Simulation summary

Compound; System; Method; Remark; Energy of the proposed path's top less that on the clean surface, both relative to the gas [eV]
surface reaction N2H4(ads) → 2 NH2(ads) on Mo(321) with C6H6 preadsorbed at a coverage of 1.2 nm⁻²; 1.67 nm² cell; r2SCAN+rVV10//rev-vdW-DF2; "the same calculation in rev-vdW-DF2 missed its lab check on clean surfaces' barriers; no saddle was found on the path; the clean surface's cell may differ in width"; 0.05